Computed values

wurtzite ZnO (10-10) slab model (space group P63mc, 6 cation layers, no substrate), 2×1 cell, bare, doped with 1 Be for Zn per 34 Å² cell, dopants in the outermost cation layer / r2SCAN on r2SCAN+rVV10 geometries (remark: the same calculation in r2SCAN+rVV10 missed its lab check) / E_seg(Be) vs. slab center, negative means segregation is favored: -0.357 eV per Be
slab model of the orthorhombic Pca21 Hf0.5Zr0.5O2 (001) surface (free-standing, 6 cation layers), polar axis c, Hf and Zr in alternate planes, 1×2 cell, with 2 × (OH⁻ added on the positive face and H⁺ added on the negative face), doped with 1 Be for Hf and 1 O vacancy per 53 Å² cell, dopants in the outermost cation layer at the polarization's negative face / PBEsol on r2SCAN+rVV10 geometries (remark: the same calculation in r2SCAN+rVV10 missed its lab check; includes a lasting rearrangement of the host; the doped film is only metastable with the dopants in the middle; includes a rearrangement of a face with the dopants in the middle) / E_seg(Be) vs. slab center, negative means segregation is favored: -1.781 eV per Be